Task: estimate the r²SCAN result for Ag3Ni2Y2 (space group #65).
Answer: wavelength (dip in reflectance) 550 nm and reflectance (dip in reflectance) 52 %

Task: estimate the r²SCAN result for Cu3Ca2Si (space group #194).
Answer: wavelength (dip in reflectance) 600 nm and reflectance (dip in reflectance) 45 %

Task: estimate the r²SCAN result for GaAuMgLa (space group #216).
Answer: wavelength (dip in reflectance) 440 nm and reflectance (dip in reflectance) 49 %

Q: What does r²SCAN give for Al9Ir3Sr2 (space group #63)?
A: The wavelength (dip in reflectance) is 610 nm and the reflectance (dip in reflectance) is 40 %.

Task: estimate the r²SCAN result for GaZn3Cu4 (space group #123).
Answer: wavelength (dip in reflectance) 620 nm and reflectance (dip in reflectance) 44 %

Q: What does r²SCAN+rVV10 give for Sr2Pt2Bi (space group C2/c)?
A: The wavelength (dip in reflectance) is 690 nm and the reflectance (dip in reflectance) is 42 %.

Q: What does r²SCAN give for Ba3BiTe2O9 (space group P-3m1)?
A: The wavelength (dip in reflectance) is 610 nm and the reflectance (dip in reflectance) is 14 %.

Task: estimate the r²SCAN+rVV10 result for Cu2Se2H (space group #12).
Answer: wavelength (dip in reflectance) 610 nm and reflectance (dip in reflectance) 10 %

Q: What does r²SCAN give for ZnY3C (space group #221)?
A: The wavelength (dip in reflectance) is 700 nm and the reflectance (dip in reflectance) is 36 %.

Q: What does r²SCAN give for InAuZr4N2 (space group #187)?
A: The wavelength (dip in reflectance) is 520 nm and the reflectance (dip in reflectance) is 46 %.

Q: What does r²SCAN give for Au2InGa3 (space group P-4m2)?
A: The wavelength (dip in reflectance) is 690 nm and the reflectance (dip in reflectance) is 60 %.

Task: estimate the r²SCAN result for AlZnCuNb (space group #47).
Answer: wavelength (dip in reflectance) 660 nm and reflectance (dip in reflectance) 39 %

Q: What does r²SCAN give for ZrTaC (space group C2/m)?
A: The wavelength (dip in reflectance) is 420 nm and the reflectance (dip in reflectance) is 39 %.

Q: What does r²SCAN+rVV10 give for HfBa2As3 (space group #63)?
A: The wavelength (dip in reflectance) is 510 nm and the reflectance (dip in reflectance) is 30 %.

Q: What does r²SCAN give for B2 MgTm (space group #221)?
A: The wavelength (dip in reflectance) is 480 nm and the reflectance (dip in reflectance) is 51 %.

Q: What does r²SCAN give for Zr2Zn16In (space group R3m)?
A: The wavelength (dip in reflectance) is 530 nm and the reflectance (dip in reflectance) is 54 %.